Computed values

Within r2SCAN, Hf3InP (Cmcm) is found to have a maximum ρλ over the transport axes of 27.3 ×10⁻¹⁶ Ω m².
Within r2SCAN, PbTi4S8 (R-3m) is found to have a maximum ρλ over the transport axes of 469 ×10⁻¹⁶ Ω m² and a spin polarisation of the current of 19 %.
Ca2CuAu2 (Immm) was studied in r2SCAN, where its maximum ρλ over the transport axes equals 23.0 ×10⁻¹⁶ Ω m².
Within r2SCAN, Sr3Ga2Si2 (Immm) is found to have a maximum ρλ over the transport axes of 251 ×10⁻¹⁶ Ω m².
Pt3Au2In8 (Cmmm) was studied in r2SCAN, where its maximum ρλ over the transport axes equals 16.5 ×10⁻¹⁶ Ω m².
Within r2SCAN, Ta2V4W5 (P-1) is found to have a maximum ρλ over the transport axes of 9.34 ×10⁻¹⁶ Ω m².
VGa12Al6 (R-3) was studied in r2SCAN, where its maximum ρλ over the transport axes equals 16.2 ×10⁻¹⁶ Ω m².
Within r2SCAN, RhPd2In3 (P4/mmm) is found to have a maximum ρλ over the transport axes of 13.4 ×10⁻¹⁶ Ω m² and a spin polarisation of the current of 7 %.
Within r2SCAN+rVV10, Rb4RhSbBr12 (P4/mmm) is found to have a maximum ρλ over the transport axes of 423 ×10⁻¹⁶ Ω m².
Mg2CoSi2 (C2/m) was studied in r2SCAN, where its maximum ρλ over the transport axes equals 26.6 ×10⁻¹⁶ Ω m².
Within r2SCAN, Mn2Ni4Zn3 (P-3m1) is found to have a maximum ρλ over the transport axes of 12.2 ×10⁻¹⁶ Ω m² and a spin polarisation of the current of 73 %.
SrCoAgP (P4/nmm) was studied in r2SCAN, where its maximum ρλ over the transport axes equals 145 ×10⁻¹⁶ Ω m².
Within r2SCAN, Y (R-3m) is found to have a maximum ρλ over the transport axes of 33.6 ×10⁻¹⁶ Ω m².
Sr2Pd3AlSn4 (P-4m2) was studied in r2SCAN, where its maximum ρλ over the transport axes equals 29.0 ×10⁻¹⁶ Ω m².
ZrTaRu2 (P4/mmm) was studied in r2SCAN, where its maximum ρλ over the transport axes equals 9.69 ×10⁻¹⁶ Ω m² and its spin polarisation of the current equals 14 %.
Within r2SCAN, Sr4Cu2Au5 (P2/m) is found to have a maximum ρλ over the transport axes of 29.7 ×10⁻¹⁶ Ω m².